- NiSi (space group Pnma), (011) surface, outer planes as cut: Ni2/Ni2/Si2/Si2 at depths of 0.0/0.4/1.1/2.1 Å, axes: 5.2 × 3.4 × 5.6 Å: optB88-vdW//rev-vdW-DF2 (remark: not checked against measurements) work function 4.82 eV [observed: NiSi (Pnma): work function 4.82 eV]
- self-standing TiO2(001) film of 6 cationic layers derived from the bulk brookite structure, indexed in a 9.2 × 5.4 × 5.1 Å basis, double-sided HF adsorption, 2 per side per 50 Å² cell: LDA on r2SCAN+rVV10 geometries (remark: not checked against measurements; sensitive to the arrangement of H) magnitude of the difference between its faces' vacuum levels 0.00 eV
- alpha-Al2O3 (space group R-3c), P on Al's site, net spin 0 μB at charge 0 and 1 μB at charge -1: HISS (remark: this method missed its lab check) transition level above valence band (0/-1) 6.78 eV, transition level below conduction band (0/-1) 2.66 eV
- beta-gallium(III) oxide (space group #12), Sb substituting for Ga, Ga_oct site, charge state +2, n_def = 1 × 10²⁰ cm⁻³, scattering by free carriers not included: HSE06 (partly with r2SCAN force constants) + T-matrix and Boltzmann transport (remark: the same calculation in r2SCAN missed its lab check on dopants that give free carriers; the defect's scattering is probably a little low; the longest shear waves are probably too slow) mean phonon-defect scattering rate (1 THz) 0.18 ns⁻¹
- dititanium nitride (space group #136), Ta substituting for Ti: optB86b-vdW on r2SCAN geometries (remark: not checked against measurements) solution energy (against bulk Ta and bulk Ti) 0.67 eV
- the aqueous cleavage of the Si-Si bond of Si(OH)F-Si on an edge of a ten-atom cage cut from silicon and capped with H, as on a (100) face (a cluster model of silicon) by F⁻, 3 further explicit waters, etchant at 1 mol/L, associative path: ωB97M-V/SMD//B3LYP-D4 (remark: this method missed its lab check) Gibbs energy of the reactant complex relative to the separated reactants (25 °C) 15.1 kJ/mol, Gibbs energy of the first intermediate relative to the separated reactants (adduct, 25 °C) -0.3 kJ/mol, Gibbs energy of the second intermediate relative to the separated reactants (with the bond broken and a new group on the center, 25 °C) 12.3 kJ/mol, Gibbs energy of the third transition state relative to the separated reactants (H transfer, 25 °C) 20.1 kJ/mol, Gibbs energy of the product complex relative to the separated reactants (25 °C) -100.4 kJ/mol
- an O vacancy holding one H in amorphous In-Ga-Zn oxide (In:Ga:Zn = 3:1:1): HISS (remark: a learned potential made the glass; not checked against measurements; leaves out levels buried in the valence band; some of its traps are shallow in r2SCAN, and may ionise in a larger cell) standard deviation over sites of the filled Kohn-Sham defect level (charge -1) 0.43 eV
- the reaction AlHF2* → AlHF* + F* on Al-terminated Al3Ta(110): harmonic transition-state theory on r2SCAN+rVV10//rev-vdW-DF2 (remark: the same calculation in rev-vdW-DF2 missed its lab check on barriers) log10 of the forward rate constant in s⁻¹ (200 °C) 4.8, log10 of the forward rate constant in s⁻¹ (300 °C) 6.3, log10 of the forward rate constant in s⁻¹ (400 °C) 7.3, log10 of the backward rate constant in s⁻¹ (300 °C, per site at unit coverages) 13.0, log10 of the reaction probability per collision from the gas (300 °C) 0.0
- amorphous In-Zn-O with In:Zn = 1:5, O atom (bonded to 1 In and 3 Zn; 3.91 Å from the defect) at interstitial H (charge -1; as a hydroxyl; nearest metals Zn at 2.3 Å, Zn at 2.3 Å, In at 2.5 Å, Zn at 2.6 Å and Zn at 2.6 Å): r²SCAN (remark: such values missed their lab check; a learned potential made the glass; it may ionize in a larger cell; metals trap two of the electrons, and in HSE06 such forms are almost never as stable as charge +1; includes a lasting rearrangement of the glass; the sign means little, as η is near 1) quadrupole coupling C_Q of ¹⁷O -1.42 MHz, field-gradient asymmetry η 0.98
- gaseous Mo(CO)2(N2)⁺, quartet, cation of: dicarbonyl(dinitrogen)molybdenum: r2SCAN-D4//ωB97X-D3(BJ) (remark: a ground state's spin is unsure) electronic energy of the doublet relative to the quartet -0.04 eV
- pristine TiN(100), reaction [C4H3S]* + Ru(tmm)(CO)3 → [C4H3S]Ru(tmm)(CO)2* + CO (Ru(tmm)(CO)3 = tricarbonyl(trimethylenemethane)ruthenium) at a full inhibitor layer of thiophene (bound by thiophene → C4H3S* + ½ H2; 3.9 per nm²), less one molecule per cell,, cell footprint 1.78 nm²: r2SCAN+rVV10 (remark: not checked against measurements; an unconfirmed saddle) transition-state energy (relative to the separated reactants) 0.89 eV, activation barrier (from the adsorbed state) 2.13 eV
- F/W(110) at a coverage of 1.2 atoms/nm², recoil ejection of F from the surface, outermost surface F, 2-fold coordinated to W, kicked straight out along the normal, lateral cell area 0.85 nm², 0 K: r²SCAN mean length of its F-W bonds to the surface (before the kick) 2.13 Å, Bader charge of the kicked F (before the kick) -0.70 e, mean Bader charge of the W bonded to it (before the kick) 0.22 e
- bare amorphous InGaZnO4, C atom (bonded to 3 H and N; one of 6 alike) of intact adsorbed ZrCp(NMe2)3, coverage 0.86 per nm²: PBEsol ΔSCF on r2SCAN+rVV10 geometries (remark: not checked against measurements; one small patch, and a learned potential made the glass; at best metastable, as a reacted form is lower) core-level C 1s binding-energy shift (relative to C bonded to 3 H and N in gaseous ZrCp(NMe2)3) 0.28 eV
- gaseous MoMe6, name: hexamethylmolybdenum: ωB97X-D3(BJ) shortest Mo-C distance (center to ligand) 2.109 Å, longest Mo-C distance (center to ligand) 2.163 Å, smallest C-Mo-C angle 75 degrees, largest C-Mo-C angle 135 degrees
- the gas-phase dissociative electron attachment e⁻ + AlMe2(nBu) → AlMe(nBu)⁻ + CH3: B2GP-PLYP-D3(BJ)//ωB97X-D3(BJ) (remark: not checked against measurements) thermochemical threshold energy at 0 K 2.58 eV
- reaction Ni(tmeda)Cl2* → NiCl2* + tmeda* on Si-terminated NiSi2(111), tmeda: tetramethylethylenediamine: rev-vdW-DF2 (remark: this method missed its lab check; the path may rise further; a lower path, on which other bonds change too, may exist; it probably has a faster way to split; only an estimate, as no saddle converged) activation barrier from the adsorbed reactant 0.71 eV, energy of the transition state relative to the gas-phase reactant -0.88 eV
- gas-phase reaction BiMe2(iPr) → BiMe2 + iPr: a collision-limit estimate on ωB97M(2)//PBE0-D3(BJ) (remark: not checked against measurements) log10 of an upper bound on the high-pressure rate constant in s⁻¹ (200 °C) -2.1, log10 of an upper bound on the high-pressure rate constant in s⁻¹ (300 °C) 1.7, log10 of an upper bound on the high-pressure rate constant in s⁻¹ (400 °C) 4.3
- yttrium-doped TiO2 anatase with interstitial hydrogen (1 Y in place of Ti and 1 H_int in 8 formula units), most stable ordering identified (P1), optimized at zero stress, undistorted anatase axes labeled so that a ≤ b, single-domain state at 0 K and fixed strain: DFT-LDA (remark: the same calculation in r2SCAN+rVV10 missed its lab check; functionals disagree over twofold along one direction; the cell is polar, so this may be a frozen ferroelectric's response) mean static permittivity 33.8, static permittivity along a 34.0, static permittivity along b 44.0, static permittivity along c 23.4
- Sc impurity at the Σ5 (210)[001] symmetric tilt grain boundary in face-centered cubic Cu, areal solute density 1/0.86 nm⁻²: r²SCAN (remark: not checked against measurements) free-surface segregation energy from a substitutional site in bulk Cu (negative if bound) (solute at its most stable site on either fracture surface) -0.70 eV
- titanium disilicide (space group #70), Cl interstitial, minimum-energy configuration, Cl_Si plus kicked-out Si, Cl coordination 5 Ti + 10 Si, off-lattice host Si, Cl2(g) as the Cl reservoir: RPBE on rescaled r2SCAN geometries (remark: not checked against measurements) solution energy (without zero-point energy) 3.84 eV, solution energy (with zero-point energy from r2SCAN) 3.87 eV
- Ta(NH)Cl* dissociation to Ta(NH)* + Cl* over ε-TaN(10-11) with N termination: optB88-vdW//rev-vdW-DF2 (remark: the same calculation in rev-vdW-DF2 missed its lab check) activation barrier from the adsorbed reactant 0.60 eV
- a-SiO2 (4.1 OH/nm²), SiH2I2 adsorbed, cell footprint 1.45 nm²: optB88-vdW//r2SCAN+rVV10 (remark: not checked against measurements; one patch of a glass that a learned potential made; the slab has a lower form) molecular adsorption energy (negative if bound) -0.90 eV
- bixbyite indium(III) oxide, C substituting for In, off-center C at the In(C2) site, vacancy-interstitial-like geometry, charge state +1, defect density 1e20 cm⁻³, electron-phonon scattering not included: PBEsol (partly with r2SCAN force constants) + T-matrix and Boltzmann transport (remark: the same calculation in r2SCAN missed its lab check on dopants that give free carriers; the defect's scattering is probably a little low; rough, as an atom is too loosely held to be harmonic) lattice thermal conductivity at 200 K 12.1 W/(m K), lattice thermal conductivity at 400 K 6.74 W/(m K), lattice thermal conductivity at 600 K 4.92 W/(m K)
- S⁻ formation from gas-phase InS by electron attachment with loss of atomic In: PBE0-D3(BJ)//ωB97X-D3(BJ) (remark: not checked against measurements) thermochemical threshold energy at 0 K 1.02 eV